| Compound | Space group | System | Theory | Remark | Result |
|---|---|---|---|---|---|
| SrLaAuSTe2 | Cmcm, no. 63 | potassium-on-strontium substitution, site fraction 1/6 | PBEsol | - | computed largest gap near E_F 0.687 eV; computed energy of the lowest unoccupied state relative to the highest occupied state 0.000 eV |
| Rb2TeO2F4 | I4/m, no. 87 | - | SevenNet-l3i5 (machine-learned potential) | without LO-TO splitting | highest optical phonon frequency at Γ 789 cm-1 |
| (11-20) Cd2Zn3Se5 surface | R3m, no. 160 | 8.2 Å thick layer | r2SCAN+D3(BJ)-ATM | - | IP 5.99 eV |
| Ge2OF4 | Cc, no. 9 | neutral hydrogen in an interstitial position, 28 atoms/cell | HSE06 | doubtful | computed largest gap near E_F 2.300 eV |
| Y4ZnSe3 | I4/mmm | P substituting for Se (site 1 of 2), 1 in 12 | HISS | - | near-Fermi-level density of states (DOS, window half-width ≈ 0.4 eV) 0.391 states/eV per atom |
| (10-10) HfMn2 surface | P6_3/mmc, no. 194 | 12.6 Å thick layer | r2SCAN | doubtful: the cell isn't fully relaxed | work function φ 3.79 eV |
| Hf4Se7Te | P3m1, no. 156 | neutral hafnium vacancy defect (site 3 of 4), 36-atom supercell, referenced to the pure elements | rVV10 | - | defect formation enthalpy ΔH_f 6.72 eV |
| CoNi2Cu2Al5 | P4mm | (110) surface, 6.1 Å film | PET-OMat-S (machine-learned potential) | - | surface energy γ 1.38 J m-2 |
| (10-11) Sc4Pt2Ag surface | R-3m, no. 166 | 11.8 Å thick layer | PBEsol | - | avg. NN distance r_NN 2.681 angstrom; geometric slab thickness excluding atomic radii 10.87 angstrom; closest atom–atom distance 2.530 angstrom |
| Al2Co2Ni2CuAg | Cmmm | - | r2SCAN | - | computed band gap E_g 0.00 eV |
| PdCuBr6 | C2/m, no. 12 | - | LDA | - | volume 23.9 Å³/atom |
| Y2TeS | P6_3/mmc, no. 194 | selenium-on-sulfur substitution, site fraction 1/8 | HSE06 | - | near-Fermi-level density of states (DOS, window half-width ≈ 0.4 eV) 0.266 states/eV per atom |
| MgCdO2 | Pmmn, no. 59 | neutral oxygen vacancy defect (next to 4 Cd and 2 Mg), 32-atom supercell, referenced to the pure elements | LDA | doubtful: it includes the strain energy of another functional's geometry | defect formation enthalpy ΔH_f 3.75 eV |
| Au3GaAl2 | P2_1/m, no. 11 | - | r2SCAN | - | unit-cell edge length a 6.276 angstrom; cell length b 3.466 angstrom; lattice constant c 9.681 angstrom |
| TiWN | I4_1md, no. 109 | sulfur-on-nitrogen substitution, site fraction 1/10 | HSE06 | - | near-Fermi-level density of states (DOS, window half-width ≈ 0.4 eV) 0.374 states/eV per atom |
| Ag4Zn2TiGeSe8 | C2, no. 5 | - | HSE06 | - | formation energy per atom -0.58 eV/atom |